Calculated properties

| Compound | Symmetry | Method | Remark | Highest optical phonon frequency at Γ [cm^-1] |
|---|---|---|---|---|
| monoclinic RbPCl₆ | No. 12 | DFT-LDA | without LO-TO splitting | 454 |
| trigonal CrGa₂O₄ | No. 164 | rVV10 | without LO-TO splitting | 541 |